First-principles data

Formula & Space group & Case & Method & Formation energy E$_{f}$ [eV] \\
\hline
Al2 Cu9 Sc1 & #12 & Al$_{Cu}^{×}$ center (7-fold site), pure-element reservoirs, 36-atom supercell & DFT-PBEsol & -0.6 \\
Hf1 Rh2 Zn1 & #225 & H$_{i}^{×}$ center, pure-element reservoirs, 32-atom supercell & DFT-PBEsol & 0.5 \\